Simulation summary

HSE06 hybrid DFT predicts that Al5Te6 in C2/m has a lowest zone-center optical phonon frequency (negative if imaginary) of 66.84 cm^-1. rSCAN predicts that Ba2NaO6Cl in Fm-3m, #225 has a ΔHf of -1.4 eV/atom.